Relaxed structures from a DFT study of the reaction N2H4 → NH2* + NH2* (dissociative adsorption) on bare Cu(111)

They can include metastable forms and reference structures, such as a clean host or a free molecule. Learned potentials proposed many of the starting structures, and made any amorphous part.

A slab (Cu64H4N2), relaxed in r2SCAN+rVV10 with the first 32 atoms held:
70
Lattice="10.07 0 0 -5.035 8.7209 0 0 0 22.5" pbc="T T F"
Cu 0 1.454 6
Cu 2.518 1.454 6
Cu 5.035 1.454 6
Cu 7.553 1.454 6
Cu -1.259 3.634 6
Cu 1.259 3.634 6
Cu 3.776 3.634 6
Cu 6.294 3.634 6
Cu -2.517 5.814 6
Cu 0 5.814 6
Cu 2.517 5.814 6
Cu 5.035 5.814 6
Cu -3.776 7.994 6
Cu -1.259 7.994 6
Cu 1.259 7.994 6
Cu 3.776 7.994 6
Cu 1.259 0.727 8.056
Cu 3.776 0.727 8.056
Cu 6.294 0.727 8.056
Cu 8.811 0.727 8.056
Cu 0 2.907 8.056
Cu 2.517 2.907 8.056
Cu 5.035 2.907 8.056
Cu 7.552 2.907 8.056
Cu -1.259 5.087 8.056
Cu 1.259 5.087 8.056
Cu 3.776 5.087 8.056
Cu 6.294 5.087 8.056
Cu -2.518 7.267 8.056
Cu 0 7.267 8.056
Cu 2.518 7.267 8.056
Cu 5.035 7.267 8.056
Cu 2.509 0.004 10.102
Cu 7.545 0.019 10.124
Cu 10.062 0.003 10.1
Cu 1.25 2.187 10.096
Cu 3.76 2.19 10.082
Cu 6.297 2.191 10.147
Cu 8.791 2.173 10.116
Cu 0.002 4.371 10.076
Cu 2.511 4.368 10.095
Cu 5.04 4.356 10.128
Cu 7.53 4.357 10.114
Cu -1.264 6.543 10.093
Cu 1.254 6.543 10.091
Cu 3.767 6.544 10.091
Cu 6.284 6.545 10.097
Cu -0.008 8.718 10.082
Cu 4.964 1.429 12.073
Cu 0.011 1.455 12.132
Cu 2.497 1.456 12.145
Cu 1.252 3.642 12.14
Cu 3.74 3.634 12.13
Cu -1.219 3.661 12.072
Cu -2.521 5.839 12.118
Cu -0.008 5.82 12.141
Cu 2.506 5.819 12.137
Cu 5.014 5.837 12.135
Cu -3.786 7.998 12.144
Cu -1.274 7.992 12.146
Cu 1.232 7.98 12.116
Cu 3.776 7.982 12.136
Cu 7.571 1.43 12.233
Cu 6.251 3.666 12.234
N 7.088 1.847 14.293
N 6.732 3.25 14.293
H 6.222 1.316 14.379
H 7.596 3.783 14.385
H 7.694 1.609 15.077
H 6.12 3.488 15.072

A slab (Cu64H4N2), relaxed in r2SCAN+rVV10 with the first 32 atoms held:
70
Lattice="10.07 0 0 -5.035 8.7209 0 0 0 22.5" pbc="T T F"
Cu 0 1.454 6
Cu 2.518 1.454 6
Cu 5.035 1.454 6
Cu 7.553 1.454 6
Cu -1.259 3.634 6
Cu 1.259 3.634 6
Cu 3.776 3.634 6
Cu 6.294 3.634 6
Cu -2.517 5.814 6
Cu 0 5.814 6
Cu 2.517 5.814 6
Cu 5.035 5.814 6
Cu -3.776 7.994 6
Cu -1.259 7.994 6
Cu 1.259 7.994 6
Cu 3.776 7.994 6
Cu 1.259 0.727 8.056
Cu 3.776 0.727 8.056
Cu 6.294 0.727 8.056
Cu 8.811 0.727 8.056
Cu 0 2.907 8.056
Cu 2.517 2.907 8.056
Cu 5.035 2.907 8.056
Cu 7.552 2.907 8.056
Cu -1.259 5.087 8.056
Cu 1.259 5.087 8.056
Cu 3.776 5.087 8.056
Cu 6.294 5.087 8.056
Cu -2.518 7.267 8.056
Cu 0 7.267 8.056
Cu 2.518 7.267 8.056
Cu 5.035 7.267 8.056
Cu 2.511 0.004 10.1
Cu 5.028 0.002 10.091
Cu 7.543 0.002 10.091
Cu 10.062 0.004 10.101
Cu 1.251 2.185 10.1
Cu 3.768 2.185 10.095
Cu 6.286 2.202 10.128
Cu 8.804 2.184 10.094
Cu -0.006 4.368 10.092
Cu 2.509 4.367 10.094
Cu 5.042 4.356 10.133
Cu 7.529 4.355 10.127
Cu -1.262 6.547 10.089
Cu 1.251 6.545 10.099
Cu 3.766 6.545 10.095
Cu 6.284 6.545 10.094
Cu 5.01 1.437 12.113
Cu 7.558 1.437 12.114
Cu -0.007 1.457 12.141
Cu 2.504 1.456 12.14
Cu -1.243 3.637 12.114
Cu 1.247 3.64 12.141
Cu 3.74 3.634 12.119
Cu -2.513 5.844 12.107
Cu -0.009 5.82 12.136
Cu 2.504 5.821 12.134
Cu 5.015 5.843 12.123
Cu -3.785 8.003 12.14
Cu -1.267 7.999 12.142
Cu 1.249 7.999 12.136
Cu 3.765 8.001 12.14
Cu 6.281 3.641 12.281
N 6.326 3.563 14.369
H 6.552 5.537 14.49
H 7.217 3.123 14.6
H 5.587 2.929 14.658
N 6.128 4.809 15.063
H 6.621 4.787 15.951

A slab (Cu64H4N2), relaxed in r2SCAN+rVV10 with the first 32 atoms held:
70
Lattice="10.07 0 0 -5.035 8.7209 0 0 0 22.5" pbc="T T F"
Cu 0 1.454 6
Cu 2.518 1.454 6
Cu 5.035 1.454 6
Cu 7.552 1.454 6
Cu -1.259 3.634 6
Cu 1.259 3.634 6
Cu 3.776 3.634 6
Cu 6.294 3.634 6
Cu -2.518 5.814 6
Cu 0 5.814 6
Cu 2.518 5.814 6
Cu 5.035 5.814 6
Cu -3.776 7.994 6
Cu -1.259 7.994 6
Cu 1.259 7.994 6
Cu 3.776 7.994 6
Cu 1.259 0.727 8.056
Cu 3.776 0.727 8.056
Cu 6.294 0.727 8.056
Cu 8.811 0.727 8.056
Cu 0 2.907 8.056
Cu 2.518 2.907 8.056
Cu 5.035 2.907 8.056
Cu 7.552 2.907 8.056
Cu -1.259 5.087 8.056
Cu 1.259 5.087 8.056
Cu 3.776 5.087 8.056
Cu 6.294 5.087 8.056
Cu -2.518 7.267 8.056
Cu 0 7.267 8.056
Cu 2.518 7.267 8.056
Cu 5.035 7.267 8.056
Cu 2.51 0.005 10.101
Cu 5.026 0.004 10.093
Cu 7.544 0.024 10.132
Cu 10.063 0.004 10.093
Cu 1.253 2.188 10.092
Cu 3.767 2.187 10.094
Cu 6.301 2.177 10.128
Cu 8.787 2.175 10.128
Cu -0.005 4.365 10.093
Cu 2.51 4.365 10.1
Cu 5.025 4.364 10.094
Cu 7.544 4.365 10.096
Cu -1.266 6.545 10.102
Cu 1.252 6.542 10.092
Cu 3.767 6.542 10.092
Cu 6.285 6.545 10.101
Cu 0.017 1.456 12.113
Cu 2.508 1.46 12.143
Cu 5 1.455 12.116
Cu 1.25 3.64 12.137
Cu 3.765 3.64 12.138
Cu -1.259 3.661 12.116
Cu 6.274 3.663 12.12
Cu -2.528 5.823 12.141
Cu -0.009 5.818 12.143
Cu 2.507 5.819 12.137
Cu 5.024 5.818 12.142
Cu -3.783 7.998 12.141
Cu -1.272 7.998 12.141
Cu 1.231 7.978 12.114
Cu 3.783 7.977 12.113
Cu 7.539 1.464 12.289
N 7.538 1.464 14.361
H 9.126 0.319 14.7
H 6.582 1.502 14.71
H 7.977 2.313 14.711
H 2.702 8.239 14.709
N 8.178 0.361 15.082

A slab (Cu64H4N2), relaxed in r2SCAN+rVV10 with the first 32 atoms held:
70
Lattice="10.07 0 0 -5.035 8.7209 0 0 0 22.5" pbc="T T F"
Cu 0 1.454 6
Cu 2.518 1.454 6
Cu 5.035 1.454 6
Cu 7.553 1.454 6
Cu -1.259 3.634 6
Cu 1.259 3.634 6
Cu 3.776 3.634 6
Cu 6.294 3.634 6
Cu -2.517 5.814 6
Cu 0 5.814 6
Cu 2.517 5.814 6
Cu 5.035 5.814 6
Cu -3.776 7.994 6
Cu -1.259 7.994 6
Cu 1.259 7.994 6
Cu 3.776 7.994 6
Cu 1.259 0.727 8.056
Cu 3.776 0.727 8.056
Cu 6.294 0.727 8.056
Cu 8.811 0.727 8.056
Cu 0 2.907 8.056
Cu 2.517 2.907 8.056
Cu 5.035 2.907 8.056
Cu 7.552 2.907 8.056
Cu -1.259 5.087 8.056
Cu 1.259 5.087 8.056
Cu 3.776 5.087 8.056
Cu 6.294 5.087 8.056
Cu -2.518 7.267 8.056
Cu 0 7.267 8.056
Cu 2.518 7.267 8.056
Cu 5.035 7.267 8.056
Cu -0.008 0.024 10.111
Cu 2.516 0.008 10.089
Cu 5.029 0.002 10.08
Cu 7.543 0.023 10.104
Cu 1.226 2.175 10.136
Cu 3.769 2.2 10.101
Cu 8.804 2.179 10.126
Cu 2.539 4.345 10.129
Cu 0.002 4.366 10.078
Cu 5.029 4.351 10.119
Cu 7.516 4.355 10.123
Cu -3.777 6.547 10.081
Cu -1.262 6.543 10.09
Cu 1.257 6.54 10.085
Cu 3.766 6.54 10.072
Cu 6.312 2.188 10.15
Cu 5.015 1.393 12.078
Cu 2.507 1.451 12.118
Cu -1.251 3.717 12.078
Cu 1.253 3.668 12.124
Cu -0.001 5.835 12.133
Cu 2.5 5.837 12.125
Cu -2.515 5.858 12.126
Cu 5.033 5.885 12.074
Cu -3.768 8.006 12.123
Cu -1.269 7.997 12.132
Cu 1.239 7.983 12.118
Cu 3.761 7.951 12.078
Cu 0.022 1.477 12.272
Cu 7.523 1.452 12.25
Cu 3.742 3.65 12.263
Cu 6.316 3.682 12.255
N 8.79 1.447 13.75
N 5.04 3.615 13.743
H 5.049 2.789 14.334
H 8.802 0.629 14.35
H -1.29 2.26 14.358
H 5.025 4.42 14.363

A slab (Cu64H4N2), relaxed in r2SCAN+rVV10 with the first 32 atoms held:
70
Lattice="10.07 0 0 -5.035 8.7209 0 0 0 22.5" pbc="T T F"
Cu 0 1.454 6
Cu 2.518 1.454 6
Cu 5.035 1.454 6
Cu 7.553 1.454 6
Cu -1.259 3.634 6
Cu 1.259 3.634 6
Cu 3.776 3.634 6
Cu 6.294 3.634 6
Cu -2.517 5.814 6
Cu 0 5.814 6
Cu 2.517 5.814 6
Cu 5.035 5.814 6
Cu -3.776 7.994 6
Cu -1.259 7.994 6
Cu 1.259 7.994 6
Cu 3.776 7.994 6
Cu 1.259 0.727 8.056
Cu 3.776 0.727 8.056
Cu 6.294 0.727 8.056
Cu 8.811 0.727 8.056
Cu 0 2.907 8.056
Cu 2.517 2.907 8.056
Cu 5.035 2.907 8.056
Cu 7.552 2.907 8.056
Cu -1.259 5.087 8.056
Cu 1.259 5.087 8.056
Cu 3.776 5.087 8.056
Cu 6.294 5.087 8.056
Cu -2.518 7.267 8.056
Cu 0 7.267 8.056
Cu 2.518 7.267 8.056
Cu 5.035 7.267 8.056
Cu 2.512 0.002 10.09
Cu 5.026 0.007 10.08
Cu 7.546 0.01 10.117
Cu 1.262 2.183 10.078
Cu 3.779 2.185 10.089
Cu 8.789 2.168 10.099
Cu 5.045 4.349 10.1
Cu -0.001 4.365 10.079
Cu 2.522 4.365 10.083
Cu 7.538 4.363 10.123
Cu -3.771 6.531 10.11
Cu -1.292 6.525 10.136
Cu 1.252 6.542 10.079
Cu 3.763 6.573 10.115
Cu 5.015 8.712 10.104
Cu 6.313 2.193 10.179
Cu 4.999 1.442 12.127
Cu 0.059 1.477 12.077
Cu 2.52 1.455 12.131
Cu -1.2 3.616 12.066
Cu 1.271 3.636 12.132
Cu 3.754 3.629 12.117
Cu 0.013 5.802 12.125
Cu 2.493 5.797 12.121
Cu 4.976 5.833 12.072
Cu -3.769 8.004 12.105
Cu -1.273 8.001 12.133
Cu 1.19 7.962 12.074
Cu 7.54 1.454 12.256
Cu 6.266 3.615 12.26
Cu -2.499 5.832 12.27
Cu 3.773 7.966 12.264
N 8.189 0.367 13.756
N 6.907 4.722 13.751
H 8.91 0.761 14.352
H -2.463 4.308 14.359
H 6.203 5.136 14.354
H 2.45 8.687 14.368

A slab (Cu64H4N2), relaxed in r2SCAN+rVV10 with the first 32 atoms held:
70
Lattice="10.07 0 0 -5.035 8.7209 0 0 0 22.5" pbc="T T F"
Cu 0 1.454 6
Cu 2.518 1.454 6
Cu 5.035 1.454 6
Cu 7.553 1.454 6
Cu -1.259 3.634 6
Cu 1.259 3.634 6
Cu 3.776 3.634 6
Cu 6.294 3.634 6
Cu -2.517 5.814 6
Cu 0 5.814 6
Cu 2.517 5.814 6
Cu 5.035 5.814 6
Cu -3.776 7.994 6
Cu -1.259 7.994 6
Cu 1.259 7.994 6
Cu 3.776 7.994 6
Cu 1.259 0.727 8.056
Cu 3.776 0.727 8.056
Cu 6.294 0.727 8.056
Cu 8.811 0.727 8.056
Cu 0 2.907 8.056
Cu 2.517 2.907 8.056
Cu 5.035 2.907 8.056
Cu 7.552 2.907 8.056
Cu -1.259 5.087 8.056
Cu 1.259 5.087 8.056
Cu 3.776 5.087 8.056
Cu 6.294 5.087 8.056
Cu -2.518 7.267 8.056
Cu 0 7.267 8.056
Cu 2.518 7.267 8.056
Cu 5.035 7.267 8.056
Cu -0.008 0.02 10.09
Cu 2.514 0.013 10.092
Cu 5.035 0.012 10.089
Cu 7.547 0.023 10.095
Cu 1.234 2.172 10.131
Cu 3.777 2.187 10.088
Cu 5.053 4.341 10.118
Cu -0.028 4.351 10.134
Cu 2.511 4.356 10.082
Cu 7.549 4.359 10.111
Cu -1.255 6.55 10.083
Cu 1.259 6.54 10.082
Cu 3.768 6.534 10.071
Cu 6.28 6.544 10.075
Cu -1.265 2.197 10.161
Cu 6.32 2.186 10.164
Cu 2.528 1.469 12.129
Cu 5.018 1.457 12.127
Cu 3.757 3.64 12.124
Cu 1.262 3.659 12.128
Cu 2.507 5.808 12.126
Cu 5.015 5.836 12.11
Cu -2.529 5.917 12.065
Cu 0.013 5.86 12.121
Cu 3.769 7.922 12.06
Cu -3.772 8.006 12.108
Cu -1.259 8.024 12.135
Cu 1.233 7.983 12.111
Cu 7.529 1.384 12.248
Cu 0.043 1.454 12.229
Cu -1.253 3.745 12.248
Cu 6.246 3.685 12.237
N 8.853 1.186 13.714
N 7.507 3.886 13.731
H 8.907 0.328 14.255
H -2.614 4.737 14.282
H -1.105 1.952 14.372
H 7.386 3.111 14.375

A slab (Cu64H4N2), relaxed in r2SCAN+rVV10 with the first 32 atoms held:
70
Lattice="10.07 0 0 -5.035 8.7209 0 0 0 22.5" pbc="T T F"
Cu 0 1.454 6
Cu 2.518 1.454 6
Cu 5.035 1.454 6
Cu 7.552 1.454 6
Cu -1.259 3.634 6
Cu 1.259 3.634 6
Cu 3.776 3.634 6
Cu 6.294 3.634 6
Cu -2.518 5.814 6
Cu 0 5.814 6
Cu 2.518 5.814 6
Cu 5.035 5.814 6
Cu -3.776 7.994 6
Cu -1.259 7.994 6
Cu 1.259 7.994 6
Cu 3.776 7.994 6
Cu 1.259 0.727 8.056
Cu 3.776 0.727 8.056
Cu 6.294 0.727 8.056
Cu 8.811 0.727 8.056
Cu 0 2.907 8.056
Cu 2.518 2.907 8.056
Cu 5.035 2.907 8.056
Cu 7.552 2.907 8.056
Cu -1.259 5.087 8.056
Cu 1.259 5.087 8.056
Cu 3.776 5.087 8.056
Cu 6.294 5.087 8.056
Cu -2.518 7.267 8.056
Cu 0 7.267 8.056
Cu 2.518 7.267 8.056
Cu 5.035 7.267 8.056
Cu 2.515 0.004 10.095
Cu 5.032 0.021 10.1
Cu 7.542 0.023 10.101
Cu 10.066 0.003 10.09
Cu 1.258 2.183 10.089
Cu 3.797 2.167 10.137
Cu 8.78 2.163 10.123
Cu -0.001 4.362 10.08
Cu 2.514 4.359 10.085
Cu 5.04 4.354 10.101
Cu 7.546 4.365 10.113
Cu -3.766 6.536 10.113
Cu -1.283 6.529 10.129
Cu 1.249 6.545 10.074
Cu 3.764 6.548 10.074
Cu 6.289 2.203 10.171
Cu 0.014 1.451 12.133
Cu 2.505 1.459 12.134
Cu -1.194 3.623 12.074
Cu 1.267 3.635 12.134
Cu 3.744 3.656 12.116
Cu 0.02 5.81 12.121
Cu 2.506 5.816 12.128
Cu 4.967 5.866 12.076
Cu 1.253 7.937 12.073
Cu -3.784 8.019 12.122
Cu -1.269 8.002 12.113
Cu 3.778 7.996 12.115
Cu 6.275 3.711 12.193
Cu 7.594 1.449 12.261
Cu 4.996 1.464 12.269
Cu -2.486 5.858 12.269
N 6.301 1.382 13.738
N 6.917 4.736 13.752
H 6.292 0.56 14.334
H 6.295 2.197 14.345
H -2.43 4.344 14.349
H 6.237 5.18 14.361
